compound, symmetry, system, method, remark, result
RhPd12Ag3, P4/mmm, "neutral Ag vacancy (site 2 of 2), 32-atom cell", r²SCAN, doubtful, mean density of states in a window of roughly ±0.4 eV centred on E_F 0.990 states/eV per atom; net μ_spin per cell 9.923 μ_B
HfFePd6, P63/mmc, "Pt substituting for Pd (site 2 of 2), 1 in 24", GGA-PBEsol, -, mean density of states in a window of roughly ±0.4 eV centred on E_F 0.619 states/eV per atom; spin polarization near the Fermi level -26.84 %; net μ_spin per cell 16.45 μ_B; largest on-site spin moment 3.391 μ_B
tetragonal intermetallic Y2ScZn, P4mm, "Y-site Zr (Zr_{Y}) (next to 1 Sc, 8 Y and 4 Zn), 1 out of 16", r2SCAN+SOC, -, mean density of states in a window of roughly ±0.4 eV centred on E_F 1.170 states/eV per atom
cubic indium iron fluoride InFeF3, Pm-3m, "In-site Hg (Hg_{In}), 1 out of 8", DFT-LDA, -, mean density of states in a window of roughly ±0.4 eV centred on E_F 0.670 states/eV per atom; spin polarization near the Fermi level -99.95 %; net μ_spin per cell 33 μ_B; largest on-site spin moment 3.739 μ_B
hexagonal intermetallic Ti6PtSn2, P-62m, -, HLE17, -, mean density of states in a window of roughly ±0.4 eV centred on E_F 1.332 states/eV per atom
hexagonal cobalt silicide Co3Si, P63/mmc, "Co-site Mn (Mn_{Co}), 1 out of 18", r²SCAN, -, mean density of states in a window of roughly ±0.4 eV centred on E_F 0.903 states/eV per atom; spin polarization near the Fermi level -57.70 %; net μ_spin per cell 24.45 μ_B; largest on-site spin moment 3.075 μ_B
tetragonal rubidium oxide RbO8, P4/mmm, "neutral Li interstitial (Li_{i}), 36-atom simulation cell", rVV10, -, mean density of states in a window of roughly ±0.4 eV centred on E_F 0.512 states/eV per atom
tetragonal intermetallic Ca2Pt4ZnSn3, P-4m2, "neutral Ca-site vacancy (V_{Ca}), 30-atom simulation cell", rev-vdW-DF2, -, mean density of states in a window of roughly ±0.4 eV centred on E_F 0.523 states/eV per atom
orthorhombic intermetallic Ca2GaAl, Cmcm, -, HISS, -, mean density of states in a window of roughly ±0.4 eV centred on E_F 0.432 states/eV per atom
monoclinic Nb2Pt2S7Br, Cm, widely separated impurity pair, DFT-LDA, "doubtful: the average over energy may be far from the value at the Fermi level itself, and can even change the other way", mean density of states in a window of roughly ±0.4 eV centred on E_F 0.373 states/eV per atom
tetragonal YSi2, -, "Y-site Ce (Ce_{Y}), 1 out of 10", r2SCAN+rVV10, -, mean density of states in a window of roughly ±0.4 eV centred on E_F 0.555 states/eV per atom
In6AsSb5, P-1, "S substituting for Sb (site 3 of 3), 1 in 10", vdW-DF2, -, mean density of states in a window of roughly ±0.4 eV centred on E_F 0.539 states/eV per atom
Mn4GaGe3, R3, "neutral Ge-on-Ga antisite, 32-atom cell", r²SCAN, -, mean density of states in a window of roughly ±0.4 eV centred on E_F 0.424 states/eV per atom; spin polarization near the Fermi level -38.77 %; net μ_spin per cell 36.69 μ_B; largest on-site spin moment 2.602 μ_B
tetragonal intermetallic YCu4Zn2, I4/mmm, "neutral Y-on-Cu antisite defect (Y_{Cu}), 28-atom simulation cell", GGA-PBEsol, -, mean density of states in a window of roughly ±0.4 eV centred on E_F 0.395 states/eV per atom
cubic intermetallic TiAl7, Fm-3m, "neutral Ti-on-Al antisite defect (Ti_{Al}) (next to 10 Al and 2 Ti), 32-atom simulation cell", r²SCAN, -, mean density of states in a window of roughly ±0.4 eV centred on E_F 0.538 states/eV per atom
1T-VS2, P-3m1, -, r2SCAN+D3(BJ), -, mean density of states in a window of roughly ±0.4 eV centred on E_F 0.573 states/eV per atom; spin polarization near the Fermi level 67.41 %; largest on-site spin moment 1.121 μ_B
Y3Ru2Al9, Immm, "Ga substituting for Al (8-fold site), 1 in 18", r²SCAN, -, mean density of states in a window of roughly ±0.4 eV centred on E_F 0.385 states/eV per atom
NbIrCu4, F-43m, "neutral Nb-on-Cu antisite, 24-atom cell", r²SCAN, -, mean density of states in a window of roughly ±0.4 eV centred on E_F 0.478 states/eV per atom
tetragonal intermetallic CrMn2Pt, P4/mmm, "neutral Pt-site vacancy (V_{Pt}), 32-atom simulation cell", r²SCAN, -, mean density of states in a window of roughly ±0.4 eV centred on E_F 0.978 states/eV per atom; spin polarization near the Fermi level 23.41 %; largest on-site spin moment 4.085 μ_B
rhombohedral Sc4C2Bi, R-3m, "Sc-site W (W_{Sc}) (site 2 of 2), 25% W-doped", vdW-DF-C09, -, mean density of states in a window of roughly ±0.4 eV centred on E_F 0.616 states/eV per atom
tetragonal intermetallic Ta5W4Pd, P4/mmm, "neutral Ta-on-W antisite defect (Ta_{W}) (8-fold site), 40-atom simulation cell", MS-B86bl, -, mean density of states in a window of roughly ±0.4 eV centred on E_F 0.762 states/eV per atom
cubic yttrium boride YB6, Pm-3m, "B-site P (P_{B}), 1 out of 48", vdW-DF3-opt2, -, mean density of states in a window of roughly ±0.4 eV centred on E_F 0.139 states/eV per atom
HfPt6Ga, P4/mmm, -, r2SCAN+SOC, -, mean density of states in a window of roughly ±0.4 eV centred on E_F 0.459 states/eV per atom
tetragonal tantalum selenide Ta2Se, P4/nmm, "Ta-site Ge (Ge_{Ta}) (13-fold site), 1 out of 16", HSE06+D3(BJ), -, mean density of states in a window of roughly ±0.4 eV centred on E_F 0.344 states/eV per atom